Within DD-RSH-CAM, a B(Cd) center in cubic ordered Mg0.75Cd0.25Te in P-43m, cubic (alloy with an ordered atomic arrangement) is found to have a distance from the B atom to its nearest neighbour, Te (charge +1) of 2.34 Å, a displacement of the B atom from the lattice site (charge +1) of 0.03 Å, a distance from the B atom to its nearest neighbour, Te (charge -1) of 2.40 Å and a displacement of the B atom from the lattice site (charge -1) of 1.67 Å.